Compound  System  Method  Remark  Result
out-diffusion of boron at the (10$\bar{1}$1) face of ruthenium  from the preferred subsurface site in the top 2.15 Å to the preferred adsorption site, at 1.5 B atoms per nm²  rev-vdW-DF2  not checked against measurements; a host atom moved far off its site  overall barrier height excluding zero-point energy 0.43 eV; ΔZPE‡ -0.02 eV; preexponential factor A at 300 °C 7.5e+12 s⁻¹
bare GaAs(110) slab  etch step (*As)2(*AsCl)GaCl → the surface without it + GaCl(g) (GaCl leaving; once the site has reacted with 1 Cl2), simulation cell of 1.35 nm²  rev-vdW-DF2//r2SCAN+rVV10  not checked against measurements; a spin crossing wasn't calculated; it's only for a move to another site; the saddle may be that of another motion  overall activation energy (maximum energy rise from any state to any later state, desorption included) 2.11 eV
indiffusion of atomic fluorine at the silicon/titanium-terminated Ti$_5$Si$_3$(0001) surface  F overlayer of areal density 4.2 nm⁻² (2 atoms per cell), most weakly held atom penetrating from its optimal site on the surface to its optimal site no more than 2.15 Å beneath it, remainder left adsorbed  BEEF-vdW on rescaled rev-vdW-DF2 geometries  not checked against measurements; the saddle leads to a state with another adatom moved  overall barrier height excluding zero-point energy 1.62 eV
fluorinated ($\bar{1}$11) facet of m-HfO$_2$ carrying 18.3 F per square nanometre  ligand transfer F* + Al(C2H5)3 → C2H5* + AlF(C2H5)2, which hands C2H5 to a top Hf atom (originally bonded to 5 F and 3 O), surface area of 1.31 nm² per cell  rev-vdW-DF2//r2SCAN+rVV10  r2SCAN+rVV10 missed its lab check on barriers; a higher saddle may lie on the way; a more strongly bound state lies off this path; the starting site has a lower form; the surface is metastable, as it has a lower form  overall energy barrier, desorption included (largest energy rise from any state to any later state) 1.61 eV
H-terminated 4H-SiC(0001) (one H per surface Si atom)  etch step (*C)3Si• + ClF3(g) → (*C)3SiF + ClF2(g) (the dangling bond taking F from ClF3), simulation cell of 0.98 nm²  r2SCAN+rVV10  this method missed its lab check on barriers; a state is metallic, and so sensitive to the k-mesh; a structure isn't fully relaxed; no saddle was found; on the hexagonally stacked one of this polytype's two terraces; semilocal DFT tends to lower or remove radicals' barriers  overall activation energy (maximum energy rise from any state to any later state, desorption included) 0.30 eV
α-AlF$_3$(01$\bar{1}$2) at its sixfold-coordinated site  ligand transfer F* + SiBr4 → Br* + SiFBr3, which hands Br to a top Al atom (originally bonded to 6 F), surface area of 1.92 nm² per cell  ωB97M-V//r2SCAN+rVV10  r2SCAN+rVV10 missed its lab check on barriers; a more strongly bound state lies off this path; the saddle may be that of another motion  overall energy barrier, desorption included (largest energy rise from any state to any later state) 0.63 eV
outward B diffusion at the mixed Si/Ti-terminated (131) surface of C54-TiSi$_2$  axis order a < b < c, 1.4 B·nm⁻², most stable subsurface site within the first 2.15 Å → most stable surface site  r2SCAN+rVV10 on rescaled rev-vdW-DF2 geometries  not checked against measurements; the saddle leads to a state with a displaced host atom  overall barrier height excluding zero-point energy 0.84 eV
α-quartz SiO$_2$(10$\bar{1}$0) at 7.6 vicinal silanol groups/nm²  etch step (*O)SiF3 + HF(g) + NH3(g) → *OH + NH3(g) + SiF4(g) (HF breaking the last Si-O back bond, with NH3 as the proton's relay; once the site has reacted with 2 HF), simulation cell of 1.31 nm²  HSE06-D3(BJ)//r2SCAN+rVV10  r2SCAN+rVV10 missed its lab check on barriers; a better way to the gas may need less; a higher saddle may lie on the way; a proton is already shared or passed in the adsorbed state  overall activation energy (maximum energy rise from any state to any later state, desorption included) 1.61 eV
C diffusion toward the bulk at the Al-terminated Al$_3$Ti(110) surface  C areal density 1.4 nm⁻², from the energetically preferred site in the top 2.15 Å to that 2.15–5 Å below the surface  BEEF-vdW on rescaled rev-vdW-DF2 geometries  not checked against measurements; a whole plane shifted sideways, so it may depend on the slab's size  overall barrier height excluding zero-point energy 2.10 eV
inward diffusion of F at the Si-terminated PtSi(011) surface  axes b < a < c, the most weakly bound atom of an adsorbed layer of 5.1 F atoms/nm² (4 per cell), with the others left on the surface, from its most stable site up to 2.37 Å deep to that 2.37 to 4.73 Å deep  BEEF-vdW on rescaled rev-vdW-DF2 geometries  not checked against measurements  overall barrier height excluding zero-point energy 1.87 eV
bare IrO2(110)  etch step *Ir + *OH + HBr(g) → *Ir-Br + H2O(g) (HBr turning OH into H2O; once the site has reacted with 1 HBr), 1.20 nm² cell  r2SCAN+rVV10  not checked against measurements; a better way to the gas may need less; no saddle was found  overall energy barrier, desorption included (largest energy rise from any state to any later state) 2.66 eV
ZrF$_4$($\bar{1}$11) in the β phase  ligand transfer F* + Zn(C2H5)2 → C2H5* + ZnF(C2H5), which hands C2H5 to a top Zr atom (originally bonded to 6 F), surface area of 1.80 nm² per cell  r2SCAN+rVV10  this method missed its lab check on barriers; a lower path may exist; the product has a lower form  overall energy barrier, desorption included (largest energy rise from any state to any later state) 2.49 eV
(110)-oriented CuCl surface  ligand transfer Cl* + HI → I* + HCl, which hands I to a top Cu atom (originally bonded to 3 Cl), surface area of 1.60 nm² per cell  rev-vdW-DF2//r2SCAN+rVV10  r2SCAN+rVV10 missed its lab check on barriers; a lower path may exist; includes a rearrangement after desorption; the whole slab distorted, so it may not be the real surface  overall energy barrier, desorption included (largest energy rise from any state to any later state) 0.22 eV
outward hopping of atomic nitrogen at Si-terminated tetragonal WSi$_2$(112)  N adlayer at 4.8 at./nm² (4 at./cell), only the most weakly held atom starting below the surface, from its energetically preferred site within a depth of 2.15 Å to its preferred surface site  rev-vdW-DF2  not checked against measurements; the saddle leads to a state with a displaced host atom  overall barrier height excluding zero-point energy 0.17 eV; ΔZPE‡ -0.01 eV; preexponential factor A at 300 °C 5.7e+12 s⁻¹
amorphous AlOF (a-AlOF)  ligand transfer F* + SOCl2 → Cl* + SOFCl, which hands Cl to a top Al atom (originally bonded to 4 F and 2 O), surface area of 1.39 nm² per cell  rev-vdW-DF2//r2SCAN+rVV10  r2SCAN+rVV10 missed its lab check on barriers; a higher saddle may lie on the way; a lower path may exist; includes a rearrangement after desorption; one site of one small amorphous model; the barrier may be largely the molecule's release from another site; the starting site has a lower form  overall energy barrier, desorption included (largest energy rise from any state to any later state) 1.28 eV
Si(111) with a single hydrogen atom chemisorbed on each first-layer silicon atom  etch step (*Si)SiH2F + H(g) → *Si• + SiH3F(g) (H• breaking the last Si-Si back bond), simulation cell of 1.15 nm²  RPBE//r2SCAN+rVV10  r2SCAN+rVV10 missed its lab check on barriers; no saddle was found; semilocal DFT tends to lower or remove radicals' barriers  overall activation energy (maximum energy rise from any state to any later state, desorption included) 0.02 eV